According to r2SCAN+U+rVV10, KHgMnBr6 (P-31c, trigonal) has a states at the Fermi level per eV per atom of its element (Hg 5d) of 0.10, a states at the Fermi level per eV per atom of its element (Mn 3d) of 1.08 and a states at the Fermi level per eV per atom of its element (Br 4p) of 0.77.
At the r²SCAN level, La2ScZn (Imm2) shows a states at the Fermi level per eV per atom of its element (La 5d) of 1.06, a states at the Fermi level per eV per atom of its element (La 4f) of 0.14, a states at the Fermi level per eV per atom of its element (Sc 3d) of 1.10 and a states at the Fermi level per eV per atom of its element (Zn 3d) of 0.016.
At the r²SCAN level, YPd9Au2 (P4/mmm, tetragonal) shows a states at the Fermi level per eV per atom of its element (Y 4d) of 0.22, a states at the Fermi level per eV per atom of its element (Pd 4d) of 1.05 and a states at the Fermi level per eV per atom of its element (Au 5d) of 0.16.
According to r²SCAN, Ta3Ru2Rh (P4/mmm, tetragonal) has a states at the Fermi level per eV per atom of its element (Ta 5d) of 0.75, a states at the Fermi level per eV per atom of its element (Ru 4d) of 0.35 and a states at the Fermi level per eV per atom of its element (Rh 4d) of 0.35.
According to r²SCAN, BaIr2Sn2 (I4/mmm) has a states at the Fermi level per eV per atom of its element (Ba 5d) of 0.22, a states at the Fermi level per eV per atom of its element (Ir 5d) of 0.25, a states at the Fermi level per eV per atom of its element (Sn 5s) of 0.035 and a states at the Fermi level per eV per atom of its element (Sn 5p) of 0.19.
According to r2SCAN+rVV10, TaNbCS2 (P3m1) has a states at the Fermi level per eV per atom of its element (Ta 5d) of 0.34, a states at the Fermi level per eV per atom of its element (Nb 4d) of 0.42, a states at the Fermi level per eV per atom of its element (C 2p) of 0.12 and a states at the Fermi level per eV per atom of its element (S 3p) of 0.23.
At the r²SCAN level, La3Cu8Zn (P3m1, trigonal) shows a states at the Fermi level per eV per atom of its element (La 5d) of 1.15, a states at the Fermi level per eV per atom of its element (La 4f) of 0.15, a states at the Fermi level per eV per atom of its element (Cu 3d) of 0.11 and a states at the Fermi level per eV per atom of its element (Zn 3d) of 0.009.
At the r²SCAN level, Ni2Zn (C2/m, monoclinic) shows a states at the Fermi level per eV per atom of its element (Ni 3d) of 0.82 and a states at the Fermi level per eV per atom of its element (Zn 3d) of 0.012.
According to r²SCAN, BaCa3Ga2 (Cmmm) has a states at the Fermi level per eV per atom of its element (Ba 5d) of 0.84, a states at the Fermi level per eV per atom of its element (Ca 3d) of 0.48, a states at the Fermi level per eV per atom of its element (Ga 4s) of 0.015 and a states at the Fermi level per eV per atom of its element (Ga 4p) of 0.99.
According to r²SCAN, VMoRh2 (P4/mmm) has a states at the Fermi level per eV per atom of its element (V 3d) of 1.17, a states at the Fermi level per eV per atom of its element (Mo 4d) of 0.96 and a states at the Fermi level per eV per atom of its element (Rh 4d) of 0.42.
At the r²SCAN level, Sc3ZrSn2C2 (P3m1, trigonal) shows a states at the Fermi level per eV per atom of its element (Sc 3d) of 0.64, a states at the Fermi level per eV per atom of its element (Zr 4d) of 0.43, a states at the Fermi level per eV per atom of its element (Sn 5s) of 0.022, a states at the Fermi level per eV per atom of its element (Sn 5p) of 0.22 and a states at the Fermi level per eV per atom of its element (C 2p) of 0.032.
According to r²SCAN, MgSc2S3 (Pnma, orthorhombic) has a states at the Fermi level per eV per atom of its element (Sc 3d) of 0.89 and a states at the Fermi level per eV per atom of its element (S 3p) of 0.048.